Simulation summary

We ran r²SCAN on diffusion of interstitial fluorine in rutile germanium(IV) oxide (path: the lowest for long-range travel along one line, charge +1) (remark: a rival form or path lies close; not checked against measurements) and found that its migration barrier at a hydrostatic volume change of -1.5% is 1.596 eV, its migration barrier at a hydrostatic volume change of +1.5% is 1.671 eV, its migration barrier at +2% biaxial strain in the (001) plane is 1.689 eV, its migration barrier at -1% strain under uniaxial stress along [100] in the most favourable orientation is 1.655 eV and its migration barrier at +1% strain under uniaxial stress along [100] in the most favourable orientation is 1.669 eV.